First-principles data

compound & space group & theory & remark & magnetization M [μB per atom] \\
\hline
hexagonal Nb$_3$YO$_6$ & P-62m & r2SCAN & - & 0.0 \\
CeCoSi2 & Cmcm & r2SCAN & the magnetic order is undecided & 0.0 \\
tetragonal BiTl$_2$Sr & P4mm & r2SCAN & - & 0.0 \\
Heusler InAu$_2$Pr & - & r2SCAN & 4f moments left out & 0.0 \\
triclinic ordered Cd$_{0.5}$Zn$_{0.5}$S$_2$C$_2$N$_2$ & P-1 & r2SCAN & - & 0.0 \\
2H-molybdenum(IV) telluride & - & optB86b-vdW & - & 0.0 \\
C14 Laves phase Re$_2$Sc & - & r2SCAN+rVV10 & - & 0.0 \\
cubic GaRhK$_2$H$_6$ & Fm-3m & r2SCAN & - & 0.0 \\